Computed values

With r²SCAN, we obtain for Co5Ge2B in I4/mcm a largest atomic moment of 1.51 μB, a magnetisation of 0.74 T, a size of the spin polarisation at Fermi level of 46 % and a lead of parallel spins over the best other order of 27 meV per magnetic atom.
With r²SCAN, we obtain for lanthanum niobate in Cmc21 an electronic permittivity by r2SCAN of 5.01.
With Boltzmann equation in r2SCAN+U, we obtain for Na2V3O7 in P-3 (temperature: 300) a mean width of the phonons, as a share of their frequency, in r2SCAN+U at 300 K of 4.1 % and a share of the lattice thermal conductivity that is tunnelling between modes in r2SCAN+U at 300 K of 43 %.
With r²SCAN, we obtain for the (02-21) aluminum perrhenate surface in R3 a surface energy of 0.37 J/m².
Calculations on the (011) surface of SrCaSn2O6 in Pmmn with r²SCAN yield a surface energy of 1.24 J/m².
With r2SCAN+rVV10, we obtain for ordered Cd0.5Zn0.5Te in P-4m2 a density of 5.76 g/cm³, an energy above competing phases of 12 meV/atom and a cohesive energy of 2.52 eV/atom.
Calculations on the (110) surface of Sc3RuN in Pm-3m with r²SCAN (remark: perhaps lowered by a distortion) yield a surface energy of 1.82 J/m².
With PBEsol, we obtain for Y5SrP2S4 in P-3m1 a formation energy of -2.04 eV per atom.
With r²SCAN, we obtain for Cu37In3Ga6Si6 in R3m a theoretical band gap of 0.00 eV.
Calculations on Sc4TiC4 in C2/m with r²SCAN yield a theoretical band gap of 0.00 eV.
With r²SCAN, we obtain for VCuLi2Se4 in P-42m a density of 3.50 g/cm³, an energy above competing phases of 9 meV/atom and a cohesive energy of 3.66 eV/atom.
Calculations on RuZnS4 in P21/c with HSE06 yield a theoretical least direct gap of 1.38 eV, a theoretical band gap with spin-orbit coupling of 1.38 eV, a density of 5.09 g/cm³ and an energy above competing phases of 130 meV/atom.
With r²SCAN, we obtain for PbPd in P63/mmc a volume of 22.0 Å³ per atom.
Calculations on aluminum antimonate in P2/c with r²SCAN yield a lattice thermal conductivity in its best direction at 300 K by the Boltzmann equation in r2SCAN of 28.35 W/(m K) and a ratio of the lattice thermal conductivity to the linear expansion at 300 K in r2SCAN of 5.06 MW/m.
With r²SCAN, we obtain for Pa3Rh3Sb4 in I-43d a bulk modulus of 138 GPa.
With r2SCAN+rVV10, we obtain for Ac3S4 in Pnma a formation energy of -2.47 eV per atom.